Q: What does r2SCAN give for Fr2RbPbF6 [Fm-3m, cubic]?
A: The nearest neighbours (Pb–F) is 2.24 Å, the nearest neighbours (Rb–F) is 2.66 Å and the nearest neighbours (Fr–F) is 3.47 Å.